DFT results

formula, system, functional, average Zn-F bond length to the surface before the kick [Å], d(Zn–O) for the bond to the surface before the kick [Å], d(F–Zn) for the bond to the surface before the kick [Å], pre-kick Zn-F bond length in the group [Å], summed Bader atomic charges of the moiety before the momentum kick [e], initial Bader charge of the Zn recoil atom [e]
"rearranged form of fluorinated wurtzite ZnO(10-10), with F", "recoil ejection of ZnF from the surface, kick along the outward normal to the group ZnF as a whole with ligands that it shared with its neighbours, which has 3 Zn-F, 1 Zn-O and 1 F-Zn bonds to the surface and whose Zn lies 1.34 Å below the highest atom, 1.34 nm² cell at 0 K", r2SCAN, 2.07, 1.98, 1.92, 1.92, 0.71, 1.44